formula  case  theory  remark  result
amorphous multicomponent oxide with In, Ga and Zn cations in a mole ratio of 3:1:2  O atom (bonded to 1 In, 1 Ga and 2 Zn at 1.90 to 2.32 Å), defect-free, quenched sample 3  HSE06 on r2SCAN geometries  such values missed their lab check; a learned potential made the glass  nuclear quadrupole coupling constant C_Q of ¹⁷O -2.37 MHz
amorphous multicomponent oxide with In, Ga and Zn cations in a mole ratio of 2:1:1  O atom (bonded to 1 In, 1 Ga and 1 Zn; 3.13 Å from the defect) at interstitial H (charge -1; as a hydroxyl; nearest metals Zn at 2.5 Å, Ga at 2.8 Å, In at 2.8 Å, In at 3.0 Å and In at 3.0 Å)  r2SCAN  such values missed their lab check; a learned potential made the glass; it may ionize in a larger cell; metals trap two of the electrons, and in HSE06 such forms are almost never as stable as charge +1  nuclear quadrupole coupling constant C_Q of ¹⁷O 3.98 MHz; quadrupole asymmetry parameter η 0.72
In-Ga-O in the amorphous phase (In:Ga at. ratio 1:1)  O atom (bonded to 2 In and 1 Ga; 1.97 Å from the defect) at interstitial H (charge -1; as a hydroxyl; nearest metals In at 2.7 Å, In at 2.7 Å, Ga at 2.9 Å, In at 3.0 Å and In at 3.0 Å)  LAK on r2SCAN geometries  such values missed their lab check; a learned potential made the glass; metals trap two of the electrons, and in HSE06 such forms are almost never as stable as charge +1  nuclear quadrupole coupling constant C_Q of ¹⁷O -3.59 MHz
amorphous In-Ga-Zn oxide (In:Ga:Zn = 1:1:2)  O atom (bonded to 1 In, 1 Ga and 1 Zn; 2.96 Å from the defect) at an O vacancy holding one H (charge -1; as H on metal; the missing O was bonded to 2 Ga and 1 Zn; nearest metals Ga at 1.6 Å, Zn at 2.0 Å, In at 3.0 Å, Zn at 3.2 Å and Zn at 3.4 Å)  LAK on r2SCAN geometries  such values missed their lab check; a learned potential made the glass; it may ionize in a larger cell; metals trap two of the electrons, and in HSE06 such forms are almost never as stable as charge +1; includes a lasting rearrangement of the glass  nuclear quadrupole coupling constant C_Q of ¹⁷O 4.60 MHz
amorphous multicomponent oxide with In, Ga and Zn cations in a mole ratio of 1:2:1  O atom (neighbours Ga at 1.87 Å (which has 5 O), Zn at 1.97 Å (3 O), Zn at 2.04 Å (4 O), In at 2.40 Å (6 O); 2.4 Å from the defect) at an O vacancy (charge 0; the missing O was bonded to 1 Ga and 3 Zn; nearest metals Zn at 1.5 Å, Zn at 1.6 Å, Zn at 1.6 Å, Ga at 2.7 Å and In at 3.5 Å)  HSE06 on r2SCAN geometries  such values missed their lab check; a learned potential made the glass  nuclear quadrupole coupling constant C_Q of ¹⁷O 2.86 MHz; quadrupole asymmetry parameter η 0.30
Ga-Zn-O in the amorphous phase (Ga:Zn at. ratio 5:1)  O atom (bonded to 3 Ga; 3.68 Å from the defect) at interstitial H (charge -1; as H on metal; nearest metals Ga at 1.5 Å, Ga at 2.0 Å, Ga at 3.2 Å, Zn at 3.3 Å and Ga at 3.6 Å)  LAK on r2SCAN geometries  such values missed their lab check; a learned potential made the glass; usually not the lowest form at this charge; includes a lasting rearrangement of the glass  nuclear quadrupole coupling constant C_Q of ¹⁷O 4.93 MHz
low-density a-InGaZnO4 model with ρ = 5.53 g·cm⁻³  O atom (bonded to 1 In, 1 Ga and 1 Zn at 1.85 to 2.14 Å), defect-free, quenched sample 3  r2SCAN with semicore states  such values missed their lab check; a learned potential made the glass  nuclear quadrupole coupling constant C_Q of ¹⁷O 5.25 MHz
amorphous multicomponent oxide with In, Ga and Zn cations in a mole ratio of 10:1:1  O atom (bonded to 4 In; 3.29 Å from the defect) at an O vacancy holding one H (charge -1; as H on metal; the missing O was bonded to 3 In and 1 Zn; nearest metals In at 1.7 Å, In at 2.0 Å, In at 2.3 Å, In at 3.5 Å and In at 3.9 Å)  r2SCAN  such values missed their lab check; a learned potential made the glass; it may ionize in a larger cell; metals trap two of the electrons, and in HSE06 such forms are almost never as stable as charge +1  nuclear quadrupole coupling constant C_Q of ¹⁷O -2.48 MHz; quadrupole asymmetry parameter η 0.59
amorphous form of In2O3  O atom (bonded to 3 In; 3.36 Å from the defect) at an O vacancy (charge 0; the missing O was bonded to 4 In; nearest metals In at 1.8 Å, In at 2.0 Å, In at 2.6 Å, In at 3.0 Å and In at 3.7 Å)  r2SCAN  such values missed their lab check; a learned potential made the glass; it may ionize in a larger cell  nuclear quadrupole coupling constant C_Q of ¹⁷O 5.66 MHz; quadrupole asymmetry parameter η 0.33
amorphous multicomponent oxide with In, Ga and Zn cations in a mole ratio of 2:3:1  O atom (bonded to 1 In and 2 Ga; 3.29 Å from the defect) at interstitial H (charge -1; as H on metal; nearest metals Zn at 1.6 Å, Ga at 1.9 Å, Zn at 2.3 Å, Ga at 2.8 Å and Ga at 3.0 Å)  r2SCAN  such values missed their lab check; a learned potential made the glass; usually not the lowest form at this charge  nuclear quadrupole coupling constant C_Q of ¹⁷O 4.03 MHz; quadrupole asymmetry parameter η 0.70
amorphous multicomponent oxide with In, Ga and Zn cations in a mole ratio of 1:3:2  O atom (bonded to 1 In and 2 Ga; 2.96 Å from the defect) at an O vacancy holding two H (charge +2; as one H on metal and a hydroxyl; the missing O was bonded to 1 In, 1 Ga and 2 Zn; nearest metals Ga at 1.7 Å, Zn at 2.1 Å, Zn at 2.3 Å, In at 2.8 Å and Ga at 3.5 Å)  LAK on r2SCAN geometries  such values missed their lab check; a learned potential made the glass  nuclear quadrupole coupling constant C_Q of ¹⁷O 5.11 MHz
amorphous In-Ga-Zn oxide (In:Ga:Zn = 5:1:3)  O atom (bonded to 2 In and 2 Zn; 3.83 Å from the defect) at interstitial H (charge -1; as a hydroxyl; nearest metals Zn at 2.4 Å, Ga at 2.5 Å, In at 2.6 Å, In at 2.7 Å and In at 2.8 Å)  HSE06 on r2SCAN geometries  such values missed their lab check; a learned potential made the glass; metals trap two of the electrons, and in HSE06 such forms are almost never as stable as charge +1  nuclear quadrupole coupling constant C_Q of ¹⁷O 1.92 MHz
Ga-Zn-O in the amorphous phase (Ga:Zn at. ratio 1:2)  O atom (bonded to 1 Ga and 3 Zn; to 1 Ga and 2 Zn without the defect; 3.07 Å from the defect) at an O vacancy (charge +2; the missing O was bonded to 2 Ga and 2 Zn; nearest metals Ga at 2.1 Å, Zn at 2.4 Å, Zn at 2.8 Å, Ga at 3.0 Å and Zn at 3.4 Å)  r2SCAN  such values missed their lab check; a learned potential made the glass; includes a lasting rearrangement of the glass  nuclear quadrupole coupling constant C_Q of ¹⁷O 1.49 MHz; quadrupole asymmetry parameter η 0.89
amorphous In-Ga-Zn oxide (In:Ga:Zn = 2:1:2)  O atom (bonded to 1 In, 1 Ga and 2 Zn; 3.24 Å from the defect) at interstitial H (charge -1; as a hydroxyl; nearest metals Zn at 2.3 Å, Ga at 2.5 Å, Ga at 2.5 Å, Zn at 2.6 Å and Zn at 2.8 Å)  r2SCAN  such values missed their lab check; a learned potential made the glass; metals trap two of the electrons, and in HSE06 such forms are almost never as stable as charge +1  nuclear quadrupole coupling constant C_Q of ¹⁷O 1.47 MHz; quadrupole asymmetry parameter η 0.71
In-Zn-O in the amorphous phase (In:Zn at. ratio 1:1)  O atom (bonded to 2 In and 1 Zn; 3.49 Å from the defect) at interstitial H (charge -1; as a hydroxyl; nearest metals In at 2.6 Å, In at 2.7 Å, In at 2.7 Å, Zn at 2.9 Å and Zn at 3.1 Å)  LAK on r2SCAN geometries  such values missed their lab check; a learned potential made the glass; metals trap two of the electrons, and in HSE06 such forms are almost never as stable as charge +1; includes a lasting rearrangement of the glass; the sign means little, as η is near 1  nuclear quadrupole coupling constant C_Q of ¹⁷O -5.48 MHz
amorphous In-Ga-Zn oxide (In:Ga:Zn = 1:1:4)  O atom (bonded to 1 Ga and 3 Zn; 3.60 Å from the defect) at interstitial H (charge -1; as a hydroxyl; nearest metals Zn at 2.3 Å, In at 2.6 Å, Ga at 2.7 Å, In at 2.8 Å and Ga at 2.8 Å)  HSE06 on r2SCAN geometries  such values missed their lab check; a learned potential made the glass; it may ionize in a larger cell; metals trap two of the electrons, and in HSE06 such forms are almost never as stable as charge +1  nuclear quadrupole coupling constant C_Q of ¹⁷O 2.81 MHz
amorphous In-Ga-Zn oxide (In:Ga:Zn = 1:3:6)  O atom (bonded to 1 In, 1 Ga and 2 Zn; 2.39 Å from the defect) at an O vacancy holding one H (charge +1; as H on metal; the missing O was bonded to 2 In, 1 Ga and 1 Zn; nearest metals In at 1.8 Å, Zn at 2.2 Å, Ga at 2.2 Å, In at 2.5 Å and Zn at 3.4 Å)  HSE06 on r2SCAN geometries  such values missed their lab check; a learned potential made the glass; includes a lasting rearrangement of the glass  nuclear quadrupole coupling constant C_Q of ¹⁷O -1.81 MHz
amorphous multicomponent oxide with In, Ga and Zn cations in a mole ratio of 3:1:1  O atom (neighbours Zn at 1.92 Å (which has 4 O), Zn at 1.94 Å (4 O), Zn at 1.96 Å (4 O), In at 2.17 Å (6 O); 2.98 Å from the defect) at an O vacancy (charge 0; the missing O was bonded to 2 In and 2 Zn; nearest metals In at 1.7 Å, Zn at 2.1 Å, In at 2.2 Å, Zn at 2.6 Å and Ga at 3.2 Å)  HSE06 on r2SCAN geometries  such values missed their lab check; a learned potential made the glass  nuclear quadrupole coupling constant C_Q of ¹⁷O 2.11 MHz; quadrupole asymmetry parameter η 0.30
amorphous In-Ga-Zn oxide (In:Ga:Zn = 2:2:1)  O atom (bonded to 3 Zn at 1.87 to 1.93 Å), defect-free, quenched sample 2  r2SCAN  such values missed their lab check; a learned potential made the glass  nuclear quadrupole coupling constant C_Q of ¹⁷O 4.75 MHz; quadrupole asymmetry parameter η 0.40
amorphous form of Ga2O3  O atom (bonded to 3 Ga; 2.54 Å from the defect) at an O vacancy holding one H (charge -1; as H on metal; the missing O was bonded to 3 Ga; nearest metals Ga at 1.3 Å, Ga at 1.8 Å, Ga at 2.5 Å, Ga at 3.0 Å and Ga at 3.1 Å)  LAK on r2SCAN geometries  such values missed their lab check; a learned potential made the glass; metals trap two of the electrons, and in HSE06 such forms are almost never as stable as charge +1  nuclear quadrupole coupling constant C_Q of ¹⁷O 6.21 MHz
Ga-Zn-O in the amorphous phase (Ga:Zn at. ratio 2:1)  O atom (bonded to 3 Ga and 1 Zn at 1.90 to 2.16 Å), defect-free, quenched sample 2  LAK on r2SCAN geometries  such values missed their lab check; a learned potential made the glass  nuclear quadrupole coupling constant C_Q of ¹⁷O -1.84 MHz
amorphous multicomponent oxide with In, Ga and Zn cations in a mole ratio of 4:1:1  O atom (neighbours In at 2.10 Å (which has 5 O), In at 2.12 Å (5 O), In at 2.12 Å (5 O), In at 2.52 Å (6 O); 2.74 Å from the defect) at an O vacancy (charge +2; the missing O was bonded to 3 In and 1 Zn; nearest metals In at 2.3 Å, In at 2.4 Å, In at 2.4 Å, Zn at 2.7 Å and Ga at 3.6 Å)  LAK on r2SCAN geometries  such values missed their lab check; a learned potential made the glass; includes a lasting rearrangement of the glass  nuclear quadrupole coupling constant C_Q of ¹⁷O 2.77 MHz; quadrupole asymmetry parameter η 0.81
In-Zn-O in the amorphous phase (In:Zn at. ratio 5:1)  O atom (bonded to 3 In; 3.50 Å from the defect) at an O vacancy (charge 0; the missing O was bonded to 3 In and 1 Zn; nearest metals In at 1.8 Å, Zn at 2.4 Å, In at 2.6 Å, In at 2.7 Å and In at 3.0 Å)  LAK on r2SCAN geometries  such values missed their lab check; a learned potential made the glass; it may ionize in a larger cell  nuclear quadrupole coupling constant C_Q of ¹⁷O 3.68 MHz
amorphous Ga-Zn oxide (Ga:Zn = 1:5)  O atom (bonded to 4 Zn; 3.60 Å from the defect) at interstitial H (charge -1; as H on metal; nearest metals Zn at 1.6 Å, Zn at 1.7 Å, Zn at 3.2 Å, Zn at 3.2 Å and Zn at 3.2 Å)  r2SCAN  such values missed their lab check; a learned potential made the glass; usually not the lowest form at this charge  nuclear quadrupole coupling constant C_Q of ¹⁷O 1.73 MHz; quadrupole asymmetry parameter η 0.26